Calculations on Bi substituting for Te (site 3 of 5) in Ge2InSbTe5 in P3m1 (1 in 20) with r2SCAN+rVV10 yield a substitution energy of 0.66 eV.
Calculations on ReMoS2Se2 in C2/m with PBE+D3(BJ) yield a density of states within about 0.4 eV of the Fermi level of 0.406 states/eV per atom.